When mobile holes (h⁺) in La6WO12 (space group R-3) is calculated with HSE06 with spin–orbit coupling (remark: The holes are so heavy that they may hop rather than move in bands, which the calculation assumes), the S at carrier concentration 1e+18 cm⁻³ and T = 300 K is 784 μV K⁻¹, the S at carrier concentration 1e+19 cm⁻³ and T = 300 K is 585 μV K⁻¹, the S at carrier concentration 1e+20 cm⁻³ and T = 300 K is 387 μV K⁻¹ and the S at carrier concentration 1e+21 cm⁻³ and T = 300 K is 191 μV K⁻¹. When conduction electrons in BaCuSeF (space group P4/nmm) is calculated with r2SCAN with spin–orbit coupling, the S at carrier concentration 1e+18 cm⁻³ and T = 300 K is -408 μV K⁻¹, the S at carrier concentration 1e+19 cm⁻³ and T = 300 K is -216 μV K⁻¹ and the S at carrier concentration 1e+20 cm⁻³ and T = 300 K is -70 μV K⁻¹. We ran r2SCAN with spin–orbit coupling on conduction electrons in In(TeO3)Cl (space group P2_1/c) and found that its S at carrier concentration 1e+18 cm⁻³ and T = 300 K is -557 μV K⁻¹, its S at carrier concentration 1e+19 cm⁻³ and T = 300 K is -362 μV K⁻¹, its S at carrier concentration 1e+20 cm⁻³ and T = 300 K is -190 μV K⁻¹ and its S at carrier concentration 1e+21 cm⁻³ and T = 300 K is -84 μV K⁻¹. When conduction electrons in Cs2PdAs2 (space group Cmcm) is calculated with HSE06 with spin–orbit coupling, the S at carrier concentration 1e+18 cm⁻³ and T = 300 K is -586 μV K⁻¹, the S at carrier concentration 1e+19 cm⁻³ and T = 300 K is -389 μV K⁻¹, the S at carrier concentration 1e+20 cm⁻³ and T = 300 K is -204 μV K⁻¹ and the S at carrier concentration 1e+21 cm⁻³ and T = 300 K is -66 μV K⁻¹. When mobile holes (h⁺) in ordered Sr0.2Ca0.8Se (space group C2/m) is calculated with r2SCAN with spin–orbit coupling, the S at carrier concentration 1e+18 cm⁻³ and T = 300 K is 490 μV K⁻¹, the S at carrier concentration 1e+19 cm⁻³ and T = 300 K is 294 μV K⁻¹, the S at carrier concentration 1e+20 cm⁻³ and T = 300 K is 122 μV K⁻¹ and the S at carrier concentration 1e+21 cm⁻³ and T = 300 K is 33 μV K⁻¹. When conduction electrons in cobaltite (CoAsS) is calculated with r2SCAN with spin–orbit coupling (remark: The undoped crystal's own electrons and holes change the coefficient by 10 μV/K or more up to 10¹⁹ per cm³ at 900 K, and the second set's often at heavier doping and lower temperature too. Those values hang on the gap, and on giving electrons and holes the same relaxation time. r2SCAN usually makes a gap too narrow. HSE06 gives these bands a gap of 1.73 eV), the S at carrier concentration 1e+18 cm⁻³ and T = 300 K is -703 μV K⁻¹, the S at carrier concentration 1e+19 cm⁻³ and T = 300 K is -505 μV K⁻¹, the S at carrier concentration 1e+20 cm⁻³ and T = 300 K is -310 μV K⁻¹ and the S at carrier concentration 1e+21 cm⁻³ and T = 300 K is -136 μV K⁻¹. When conduction electrons in KZn(BH4)Cl2 (space group P2_1/m) is calculated with HSE06 with spin–orbit coupling, the S at carrier concentration 1e+18 cm⁻³ and T = 300 K is -424 μV K⁻¹, the S at carrier concentration 1e+19 cm⁻³ and T = 300 K is -232 μV K⁻¹, the S at carrier concentration 1e+20 cm⁻³ and T = 300 K is -79 μV K⁻¹ and the S at carrier concentration 1e+21 cm⁻³ and T = 300 K is -22 μV K⁻¹. We ran r2SCAN with spin–orbit coupling on mobile holes (h⁺) in GeTeSe (space group Immm) (remark: The undoped crystal's own electrons and holes change the coefficient by 10 μV/K or more up to 10²¹ per cm³ at 300 K, up to 10²¹ at 600 K and up to 10²¹ at 900 K, and the second set's often at heavier doping and lower temperature too. Those values hang on the overlap, and on giving electrons and holes the same relaxation time. r2SCAN can close a real gap) and found that its S at carrier concentration 1e+18 cm⁻³ and T = 300 K is 6 μV K⁻¹, its S at carrier concentration 1e+19 cm⁻³ and T = 300 K is 6 μV K⁻¹, its S at carrier concentration 1e+20 cm⁻³ and T = 300 K is 8 μV K⁻¹ and its S at carrier concentration 1e+21 cm⁻³ and T = 300 K is 10 μV K⁻¹.